We ran binary-encounter-Bethe (BEB) theory on G0W0 levels//ωB97X-D3(BJ) on gaseous GeH2(OMe2) (name: (dimethyl ether)dihydridogermanium) (remark: this method missed its lab check) and found that its peak total electron-impact ionization cross section is 12.9 Å².

We ran binary-encounter-Bethe (BEB) theory on G0W0 levels//ωB97X-D3(BJ) on gaseous AsClBr (name: bromochloroarsenic) (remark: this method missed its lab check) and found that its peak total electron-impact ionization cross section is 11.8 Å².

We ran binary-encounter-Bethe (BEB) theory on G0W0 levels//ωB97X-D3(BJ) on gaseous InMe2(NH2) (name: amidodimethylindium) (remark: this method missed its lab check) and found that its peak total electron-impact ionization cross section is 14.2 Å².

We ran binary-encounter-Bethe (BEB) theory on Hartree-Fock orbitals with an ωB97M-V threshold on gaseous Sb(SiH3)3 (name: tris(silyl)antimony) (remark: this method missed its lab check) and found that its peak total electron-impact ionization cross section is 18.1 Å².